First-principles data

Crystal & Space group & Case & Functional & Calculated Kane energy at the minimum direct band gap [eV] \\
\hline
Cu2GaAlTe4 & I-4 & gap: HSE06, wavelength: 589, thickness: 500 & r2SCAN+rVV10 & 2.49 \\